DFT results

tetragonal BaAu<sub>2</sub>SnSb (No. 119), (100)-oriented surface, 7.1 Å thick film | r2SCAN+D3(BJ)-ATM | surface energy γ: 0.8 J m-2
monoclinic InAuNiSn (No. 12), (010)-oriented surface, 6.2 Å thick film | DFT (PBEsol) | surface energy γ: 1.1 J m-2